| formula | symmetry | system | method | remark | highest Γ-point phonon frequency [cm^-1] | lab value |
|---|---|---|---|---|---|---|
| tetragonal Na₂Cs₂SeTe | P4mm | - | PBEsol | without LO-TO splitting | 182 | - |
| tetragonal NiCuRh₄La₂B₂ | I4/mmm | - | PBEsol | without LO-TO splitting | 610 | - |
| orthorhombic FeZn₅V₂ | C222 | same cell size and shape as V₂AlZn₅ | PET-OMat-S (machine-learned potential) | without LO-TO splitting | 246 | - |
| SrMg2P2 | I4/mmm | - | HSE06 | without LO-TO splitting | 363 | - |
| trigonal Zn₂Mg₂S₃Te | P3m1 | pressurized to 4 GPa | r2SCAN | without LO-TO splitting | 433 | - |
| Zn2SnTe2Se2 | P2 | at 6 GPa | PET-OMat-S (machine-learned potential) | without LO-TO splitting | 228 | - |
| rhombohedral Pb₂Hg₃Se₅ | R3m | - | PBEsol | without LO-TO splitting | 171 | - |
| β-cristobalite-type GeO₂ | I4̄2d | +2% (001) biaxial strain | PBEsol | without LO-TO splitting | 910 | unstrained GeO2 (rutile, P42/mnm): highest zone-centre phonon = 870 cm⁻¹ (single crystal, B2g, Raman) |